Calculated properties

r2SCAN meta-GGA gives rhombohedral BiSnInAu₃ [R3] a volume of 23.4 Å³ per atom. GGA-PBEsol predicts that a sheet of As2Se3 (+2.4% biaxial strain in its plane) has a lowest optical phonon at the zone centre (negative if imaginary) of 48.06 cm⁻¹. MACE-MPA-0 (machine-learned potential) gives tetragonal MnPtSrGe₂ [I4̄m2] a bulk modulus of 78 GPa. GGA-PBEsol gives Hg5S3Se2 [Cm] a volume of 26.9 Å³ per atom. BEEF-vdW gives hexagonal Sn₃Rh₂RuU₃ [P6̄] a net moment of 0.69 μB per atom. r2SCAN meta-GGA gives tetragonal Pd₆MnNb [P4/mmm] an elastic constant C13 of 151.5 GPa, an elastic constant C33 of 267.0 GPa, an elastic constant C44 of 113.2 GPa, a largest spin moment on one atom of 4.370 μB, a Poisson's ratio (Hill average) of 0.307 and a longitudinal speed of sound in a polycrystal of 5.226 km/s. MACE-MPA-0 (machine-learned potential) gives SrRuAl2 [Cmcm] a shear modulus (Hill average) of 30.57 GPa, a Young's modulus (Hill average) of 76.50 GPa, a Poisson's ratio (Hill average) of 0.251, a longitudinal speed of sound in a polycrystal of 4.524 km/s, a transverse speed of sound in a polycrystal of 2.608 km/s and an elastic Debye temperature of 305.8 K. GGA-PBEsol gives orthorhombic Cu₅Ir₂Ni [Pmmm] (on the lattice of NiAg2Cu5) a calculated band gap of 0.00 eV. PBE0 gives rhombohedral SrPb₄Te₅ [R3̄m] a calculated smallest direct gap of 2.100 eV. GGA-PBEsol predicts that Ti2As [Pnma] has a density of states within about 0.4 eV of the Fermi level of 0.829 states/eV per atom. r²SCAN+D3(BJ) gives monoclinic C₂H₆Mg [P2₁/c] (remark: doubtful) a hole mass (harmonic mean over directions) of 2.519 m_e. GGA-PBEsol gives Mg4AuCu2Al [C2/m] (+2.25% shear strain between [100] and [010]) a density of states within about 0.2 eV of the Fermi level of 0.285 states/eV per atom, an energy relative to the unstrained cell of 0.962 meV/atom and a shear stress of 0.840 GPa. revTPSS gives Pb3Ti2SnO9 [Cm] (-4.5% uniaxial strain along [001]) a hole mass (harmonic mean over directions) of 0.591 m_e. WC predicts that a sheet of InGaSSe has a hole mass (harmonic mean over directions) of 0.647 m_e. r2SCAN meta-GGA predicts that monoclinic AlLaSe₂ [Cm] has an onset of strong absorption (10 per μm) of 1.444 eV, a reflectance at 589 nm of 42.47 %, a refractive index at 589 nm of 3.864, an extinction coefficient at 589 nm of 1.791, a refractive index at 193 nm of 1.913 and an extinction coefficient at 193 nm of 2.239. MACE-MPA-0 (machine-learned potential) predicts that Hf2Zr2CN3 [P3m1] (-1.5% biaxial strain in the (0001) plane) has an energy relative to the unstrained cell of 9.980 meV/atom and a mean in-plane stress, positive in tension of -8.850 GPa. r2SCAN meta-GGA gives hexagonal In₃AgIr₂Y₃ [P6̄2m] (at 8 GPa) a lattice constant a of 7.526 Å, a lattice constant c of 3.733 Å, a density of 10.01 g/cm³, a mean distance to the nearest neighbour of 2.819 Å, a shortest distance from Y to its first shell of neighbours of 2.942 Å and a longest distance from Y to its first shell of neighbours of 3.295 Å. GGA-PBEsol gives tetragonal Al₂NiRu [P4/mmm] (+1% biaxial strain in the (100) plane) a volume of 12.6 Å³ per atom. r²SCAN-L gives orthorhombic Ru₅Si₃ [Cmmm] (on the lattice of Co5Si3) a calculated band gap of 0.00 eV. SevenNet-0 (machine-learned potential) predicts that CoPt6Fe5 [Cmmm] (at 10 GPa) has a volume of 13.1 Å³ per atom. AM05 gives Ni2Au2In3Sn [Pmm2] a density of states within about 0.2 eV of the Fermi level of 0.421 states/eV per atom. r2SCAN meta-GGA predicts that rhombohedral Al₂Bi₂BaO₇ [R32] has a volume of 17.7 Å³ per atom. PBEsol+SOC predicts that tetragonal CoBaO₂ [P4/nmm] (remark: not the ground state) has a density of states within about 0.2 eV of the Fermi level of 0.801 states/eV per atom, a largest spin moment on one atom of 2.394 μB and a largest orbital moment on one atom, in size of 0.198 μB. MVS gives monoclinic W₂Zr₂N₃ [C2/m] a density of states within about 0.2 eV of the Fermi level of 0.235 states/eV per atom.